First-principles data

According to BLYP, a neutral H interstitial in Heusler ZrAu2In (space group Fm-3m) (32-atom cell, from the pure elements) (remark: doubtful: it includes the strain energy of another functional's geometry) has a formation energy of 1.45 eV. At the MACE-MPA-0+D3(BJ) (machine-learned potential) level, HfSHBr (space group R3m, rhombohedral) shows a V/N of 18.0 A^3/atom. According to r²SCAN, Zn substituting for Ge in SrCo2GeP (space group I4mm) (1 in 5) has an energy of substitution of 0.85 eV. According to r²SCAN, magnesium on the indium site in Hf5NbIn2 (space group C2/m, monoclinic) (site fraction 1/8) has an energy of substitution of 0.59 eV. According to r²SCAN, HfTiTa2Ge2 (space group I4mm) has a DOS within ~0.4 eV of EF of 0.488 states/eV per atom. According to MS2, ScAl2In3N6 (space group P31m, trigonal) has a V/N of 13.5 A^3/atom. According to HSE06, monazite-type BiPO4 (space group P2_1/c, monoclinic) has a heat of formation of -1.96 eV/atom. When it is measured, the formation enthalpy is -1173 kJ/mol (monoclinic). According to EAM (force field), the Mg2AuAg (110) surface (space group Fm-3m, cubic) (t_film = 6.9 Å) has a γ_surf of 0.72 J/m^2. At the HSE06 level, Rb2AgAsS4 (space group P-1) shows a computed largest energy gap near the Fermi level of 2.728 eV and a computed HOMO-LUMO gap of 2.728 eV. According to HSE06+D3, a 2D sheet of ZrWMoS6 (space group Cm, monoclinic) (layer count 2) has a computed E_gap of 0.77 eV. At the r²SCAN level, a neutral Zr vacancy in Zr2Ti6Si7Ge (space group Cm) (32-atom cell) shows a DOS within ~0.4 eV of EF of 0.453 states/eV per atom. According to HSE06+D3(BJ), lutetium on the titanium site in TiS3 (space group P2_1/m, monoclinic) (site fraction 1/8) has an energy of substitution of 0.10 eV. At the r²SCAN level, Rb2CaZn2Se4 (space group C2/m, monoclinic) shows an a-axis length of 15.91 Å, a lattice parameter b of 4.160 Å and a lattice parameter c of 8.120 Å. At the r²SCAN level, copper on the zinc site in ordered Cd0.75Zn0.25S0.75Se0.25 (space group Cm, monoclinic) (site fraction 1/4) (remark: doubtful: the moment doesn't fit the electron count, so bands are partly filled on this k-mesh) shows a net μ_spin per cell of 0.789 μ_B and a largest atomic spin magnetic moment of 0.304 μ_B. According to r²SCAN, the Ru2NiCuAl4 (100) surface (space group I4mm, tetragonal) (t_film = 4.0 Å) has an average nearest-neighbor distance of 2.493 Å, a slab thickness between the outermost nuclei of 2.269 Å and a min. internuclear distance of 2.442 Å. According to HSE06, LiAgPbMnCl6 (space group R3) has a compression modulus of 26 GPa. According to HSE06, Sn substituting for Ga in ScZn2Ga (space group P4/mmm) (1 in 8) has a DOS within ~0.4 eV of EF of 0.417 states/eV per atom. According to r²SCAN, neutral antisite antimony on the calcium sublattice in Ca4InSb (space group P4/mmm, tetragonal) (24 atoms per supercell) has a mean radial shift ⟨Δr⟩ of the defect's first neighbours (negative if inward) of -0.123 Å and a displacement d_max of the most displaced host atom of 0.639 Å. At the HSE06 level, a neutral Ta vacancy in TaWRu6 (space group P4/mmm) (32-atom cell, from the pure elements) (remark: doubtful: it includes the strain energy of another functional's geometry) shows a formation energy of 5.83 eV. According to r²SCAN, palladium on the cobalt site in CoAu2AgIn (space group P3m1, trigonal) (site fraction 1/6) (remark: doubtful: the cell isn't fully relaxed) has a DOS within ~0.4 eV of EF of 0.383 states/eV per atom, a spin polarisation in the vicinity of the Fermi level of -23.13 %, a net μ_spin per cell of 10.11 μ_B and a largest atomic spin magnetic moment of 2.006 μ_B. According to mTASK, Ag3Al5 (space group P4mm) has a DOS within ~0.4 eV of EF of 0.268 states/eV per atom. According to r²SCAN, Hf substituting for La (site 2 of 2) in La6P5S (space group C2/m) (1 in 18) (remark: doubtful) has an energy of substitution of 1.83 eV. According to PBEsol, Hf2Mn3Fe (space group R-3m, rhombohedral) has a DOS within ~0.4 eV of EF of 1.112 states/eV per atom, a spin polarisation in the vicinity of the Fermi level of 11.54 % and a largest atomic spin magnetic moment of 1.511 μ_B. According to PBEsol, FrLiZnSe2 (space group I-4m2) has a C33 of 42.85 GPa, a C44 of 19.03 GPa, a Poisson's ratio (Voigt–Reuss–Hill average) of 0.228, a longitudinal wave velocity of the polycrystalline aggregate of 3.068 km/s, a transverse acoustic velocity vT in polycrystalline form of 1.821 km/s and an elastic-constant Debye temperature TD of 203.6 K. According to HSE12s, a (101) film of Rh5Zn (about 10 Å thick ({331} on the underlying cubic axes), with Pt for the outermost Rh) has a DOS within ~0.2 eV of EF of 0.678 states/eV per atom. At the MACE-MPA-0 (machine-learned potential) level, neutral interstitial calcium in ordered Ba0.25Ca0.75Al2 (space group Cm, monoclinic) (relative to the pure elements, supercell of 36 atoms) shows a formation energy of 3.93 eV. According to rVV10, a sheet of Cu2MoSe4 (space group I-42m) (1 layer) has a cleavage energy Ecl of 0.41 J/m^2. At the SOGGA level, neutral interstitial calcium in CaPtPdAl2 (space group P4/nmm, tetragonal) (relative to the pure elements, supercell of 30 atoms) (remark: doubtful: it includes the strain energy of another functional's geometry) shows a formation energy of 2.34 eV. According to r²SCAN, Pt4BiSb3As4 (space group R3, rhombohedral) has a V/N of 20.8 A^3/atom. According to EAM (force field), W4Mo3 (space group C2/m, monoclinic) has a lowest optical phonon frequency at Γ (imaginary shown as negative) of 135.8 cm⁻¹. At the r²SCAN+SOC level, the (100) surface of FrGaP (space group Immm) (5.8 Å film) shows a DOS within ~0.2 eV of EF of 0.533 states/eV per atom. According to PBEsol+DMFT, ordered PtCoSi0.5Ge0.5 (space group P4mm, tetragonal) has a maximum dynamically screened moment of a d shell in the paramagnetic state of 0.351 μ_B and a maximum short-time (τ = 0) d-shell moment of 1.405 μ_B.